Computed values

Formula	Space group	Case	Functional	Theoretical band-gap energy [eV]	measured
ZnSnxSi1−xAs2 (x = 0.375)	I-42d, no. 122	random substitutional alloy	HSE06	1.52	-
Gd1.5Y1.5GaO6	Cmc21	random alloy	HSE06	5.34	-
Au2(SeO3)2(SeO4)	Cmc21	-	r2SCAN+rVV10	1.40	-
AlTaO4	Pbcn, no. 60	-	r2SCAN	3.90	-
SrO2	I4/mmm, no. 139	-	r2SCAN	3.48	-
Cu2SiSe1.875S1.125	Cc	random alloy	HSE06	1.73	-
B1 PbS	-	-	r2SCAN+rVV10	0.58	band gap 0.42 eV (300 K)
Ga1.875Sc0.125O3	C2/m	random alloy	HSE06	4.28	-